compound	space group	method	result
Ag2CuF4	C2/m	DFT (r2SCAN)	average volume per atom 13 Å3/atom
Rb$_{2}$TiBr$_{4}$F$_{2}$	I4/mmm	r2SCAN+rVV10	nearest-neighbour bond length d(Ti–F) 1.82 Å; nearest-neighbour bond length d(Ti–Br) 2.55 Å; nearest-neighbour bond length d(Rb–Br) 3.50 Å